Computed values

When tetragonal As2 Hf1 Sc1 (I41/amd, no. 141) is calculated with DFT (r2SCAN), the ΔE_f is -1.4 eV/atom.

When SrAg2SiS4 (I222) is calculated with DFT (r2SCAN), the Ag 4d orbital occupancy per atom is 9.8, the normalized first moment of the occupied Ag 4d projected density of states about the VBM is -4.31 eV, the Si 3p orbital occupancy per atom is 2.2, the S 3p orbital occupancy per atom is 4.9 and the normalized first moment of the occupied S 3p projected density of states about the VBM is -4.01 eV.

When monoclinic C18H12N2NiO4 (C2/m, no. 12) is calculated with r2SCAN+rVV10 shifted to the HSE06 gap, the energy at which direct absorption first reaches 1 per micrometre is 3.42 eV, the calculated absorption onset relative to the band gap is 0.07 eV, the energy at which direct absorption first reaches 10 per micrometre is 3.98 eV, the direct-transition absorption coefficient α(589 nm) is 0.00 per μm and the ideal solar cell efficiency for a 0.5 μm thick absorber with direct absorption only is 0.9 %.

We ran DFT (r2SCAN) on triclinic H6 K2 O6 Ru1 (P-1, no. 2) and found that its ΔE to next VB (same spin) is 0.67 eV.

When Zr2GaGe (P21/m) is calculated with DFT (r2SCAN), the calculated band gap is 0.0 eV.

When monoclinic C12H11ClFeO (P21, no. 4) is calculated with r2SCAN+rVV10, the Fe 3d orbital occupancy per atom is 6.7, the normalized first moment of the occupied Fe 3d projected density of states about the VBM is -0.59 eV, the H 1s orbital occupancy per atom is 0.7, the normalized first moment of the occupied H 1s projected density of states about the VBM is -6.83 eV, the C 2p orbital occupancy per atom is 2.8 and the normalized first moment of the occupied C 2p projected density of states about the VBM is -5.35 eV.

When Sr4Ca4Mn7TiO24 (Cm) is calculated with r2SCAN+U, the hydrostatic pressure coefficient of the energy gap is 24.1 meV/GPa, the calculated dE_g/d ln V is -4.57 eV, the calculated dE_g^dir/d ln V is -4.54 eV, the logarithmic derivative of the magnetic moment with respect to volume is 0.49 and the modulus of hydrostatic compression is 190 GPa.

We ran r2SCAN+rVV10 on RbLaSiTe4 (P21/m) and found that its average QTAIM atomic volume of Rb is 30.0 Å^3, its average QTAIM atomic volume of La is 24.0 Å^3, its average QTAIM atomic volume of Si is 14.8 Å^3 and its average QTAIM atomic volume of Te is 46.7 Å^3.

When tetragonal Si1 Zr3 (I4/mmm, no. 139) is calculated with DFT (r2SCAN) (remark: elastically unstable), the stiffness matrix element C11 is 134 GPa, the stiffness matrix element C12 is 136 GPa, the stiffness matrix element C13 is 69.3 GPa, the stiffness matrix element C33 is 163 GPa, the stiffness matrix element C44 is 63.3 GPa and the stiffness matrix element C66 is 92.7 GPa.

When Hf4Ni2Al5 (P2/m) is calculated with DFT (r2SCAN), the unscreened Drude plasma energy is 3.44 eV, the lowest principal unscreened plasma frequency is 2.79 eV, the position of the lowest plasmon resonance is 16.64 eV, the solar absorptance at zero transmittance is 42 %, the T_lum (film thickness 10 nm) is 20 % and the spectral width of the hyperbolic regime is 0.00 eV.

We ran DFT (r2SCAN) on tetragonal Al1 Ga8 Y2 (P4/mmm, no. 123) and found that its volume is 19 A^3/atom.

When RbH5P2O8 (C2/c) is calculated with DFT (r2SCAN), the r²SCAN bandgap excluding SOC is 6.48 eV.

We ran r2SCAN+rVV10 on monoclinic I3 K1 Li1 Rb1 (C2/m, no. 12) and found that its ΔE_f is -1.5 eV/atom.

We ran DFT (r2SCAN) on tetragonal Cr1 V4 W5 (P4/mmm, no. 123) and found that its ΔE_f is 0.0 eV/atom.

When triclinic Cu1 Fe2 O12 V3 (P-1, no. 2) is calculated with r2SCAN+U, the stiffness matrix element C24 is 9.3 GPa, the stiffness matrix element C25 is 2.2 GPa, the stiffness matrix element C26 is -4.8 GPa, the stiffness matrix element C34 is 4.9 GPa, the stiffness matrix element C35 is 3.8 GPa and the stiffness matrix element C36 is -4.0 GPa.

We ran DFT (r2SCAN) on cubic Nb6 Pt1 Ru1 (Pm-3, no. 200) and found that its imaginary dielectric function ε_2 (interband only) at 3 eV is 19 and its imaginary dielectric function ε_2 (interband only) at 5 eV is 13.